compound, case, functional, remark, result
an extra H atom in amorphous Ta75Si25, "in one cell, at the highest saddle of the easiest endless path, with nearby atoms Ta 1.84, Ta 1.86, Ta 1.86 Å away, without zero-point energy", r2SCAN meta-GGA, this method missed its lab check on diffusion barriers; for H in metallic glasses such barriers are mostly above the measured ones; a learned potential made the glass, per-atom permeation barrier relative to gaseous H2 0.13 eV; diffusion activation energy 0.63 eV
excess fluorine atom in a-Ti42C17N41, "single cell, highest saddle along the lowest-barrier percolating path, neighbours Ti at 2.05, 2.13, 2.28, 2.36 Å, no ZPE", RPBE on rescaled r2SCAN geometries, not checked against measurements; for H in metallic glasses such barriers are mostly above the measured ones; a learned potential made the glass, per-atom permeation barrier relative to gaseous F2 -1.50 eV
an extra N atom in amorphous W4N, "in one cell, at the highest saddle of the easiest endless path, with nearby atoms W 1.96, W 2.00, W 2.04, W 2.12 Å away, without zero-point energy", RPBE on rescaled r2SCAN geometries, "not checked against measurements; exchange with the host's own atoms wasn't searched, and may be easier; for H in metallic glasses such barriers are mostly above the measured ones; a learned potential made the glass", per-atom permeation barrier relative to gaseous N2 0.82 eV; diffusion activation energy 1.69 eV
excess carbon atom in a-Ru70Ta30, "in one cell, at the highest saddle of the easiest endless path, with nearby atoms Ru 1.98, Ru 1.98, Ru 2.04, Ru 2.09, Ta 2.21, Ta 2.55 Å away, without zero-point energy", PBEsol on rescaled r2SCAN geometries, not checked against measurements; for H in metallic glasses such barriers are mostly above the measured ones; a learned potential made the glass, "permeation activation energy E_perm per atom, with bulk diamond as carbon reference 0.84 eV; diffusion activation energy 1.30 eV"
excess oxygen atom in a-Ni50Ta50, "mean of the supercells, without zero-point correction", r2SCAN meta-GGA, not checked against measurements; for H in metallic glasses such barriers are mostly above the measured ones; a learned potential made the glass, permeation activation energy E_P per atom relative to O2 gas in its triplet state -1.90 eV
excess chlorine atom in a-Ta50Si20N30, "in one cell, at the highest saddle of the easiest endless path, with nearby atoms Ta 2.24, Si 2.40, Ta 2.41, N 2.51, Ta 2.54 Å away, without zero-point energy", r2SCAN meta-GGA, not checked against measurements; for H in metallic glasses such barriers are mostly above the measured ones; a learned potential made the glass, per-atom permeation barrier relative to gaseous Cl2 4.28 eV
an extra F atom in amorphous Ta4N, "in one cell, at the highest saddle of the easiest endless path, with nearby atoms Ta 1.99, Ta 2.02, Ta 2.07 Å away, without zero-point energy", RPBE on rescaled r2SCAN geometries, not checked against measurements; for H in metallic glasses such barriers are mostly above the measured ones; a learned potential made the glass, per-atom permeation barrier relative to gaseous F2 -0.60 eV
excess nitrogen atom in a-Ta4N, "single cell, highest saddle along the lowest-barrier percolating path, neighbours Ta at 1.98, 1.99, 2.04, 2.08 Å, no ZPE", PBEsol on rescaled r2SCAN geometries, "not checked against measurements; exchange with the host's own atoms wasn't searched, and may be easier; for H in metallic glasses such barriers are mostly above the measured ones; a learned potential made the glass", per-atom permeation barrier relative to gaseous N2 -0.37 eV; diffusion activation energy 2.52 eV